Computed values

compound, system, theory, remark, "Eb,H (positive if bound) w.r.t. interstitial H 3.9 Å into amorphous SiO2 at EF = GaN mid-gap [eV]", "EB for H relative to H_i 3.9 Å into a-SiO2 (EF at GaN CBM, EB > 0 bound) [eV]"
O vacancy with added H near the interface of SiO2 on the polar faces of GaN, "1.2 Å into the amorphous SiO2 from interface 1, the Ga face, (0001), of GaN against SiO2", r2SCAN, one site in one model; includes a wider rearrangement of the stack; not checked against measurements, -0.67, 0.50